First-principles data

Calculations on Hf on Si's site in diamond cubic Si (Fd-3m) (neutral, Hf relaxed off the site, 1e20 defects/cm³) with PBEsol (partly with r²SCAN force constants) + T-matrix and Boltzmann transport (remark: the same calculation in r2SCAN missed its lab check; from a small supercell, whose images affect the defect strongly) yield a mean phonon scattering rate at 1 THz due solely to defect-induced IFC changes of 0.38 ns⁻¹, a mean phonon scattering rate at 1.5 THz due solely to defect-induced IFC changes of 2.2 ns⁻¹, a mean phonon scattering rate at 2 THz due solely to defect-induced IFC changes of 9.3 ns⁻¹, a mean phonon scattering rate at 3 THz due solely to defect-induced IFC changes of 220 ns⁻¹, a mean phonon scattering rate at 4 THz due solely to defect-induced IFC changes of 150 ns⁻¹ and a mean phonon scattering rate at 6 THz due solely to defect-induced IFC changes of 110 ns⁻¹.